{"compound": "ScCoGe3", "space_group": "No. 65", "method": "DFT-r2SCAN", "magnetic moment [μB/atom]": 0.0}
{"compound": "Mg2ZnAs2", "space_group": "No. 156", "method": "evGW0 from r²SCAN", "smallest direct gap from eigenvalue self-consistent GW0 [eV]": 1.75}
{"compound": "Sb2Te2S", "space_group": "No. 166", "method": "DFT-HSE06", "calculated Eg [eV]": 0.5}
{"compound": "Ba5Mn5O14", "space_group": "No. 40", "method": "DFT-HSE06", "calculated Eg (direct) [eV]": 2.96}
{"compound": "KAg2Te2", "space_group": "No. 139", "method": "r²SCAN+rVV10", "ΔHf [eV/atom]": -0.5}
{"compound": "Ti4ZnGa5", "space_group": "No. 83", "method": "DFT-r2SCAN", "atomic volume [Å3/atom]": 15}
{"compound": "Sr2Cu3O5", "space_group": "Cmmm", "method": "DFT-r2SCAN", "atomic volume [Å3/atom]": 13}
{"compound": "(S8)3(AsI3)", "space_group": "No. 160", "method": "DFT-HSE06", "calculated Eg (direct) [eV]": 3.23}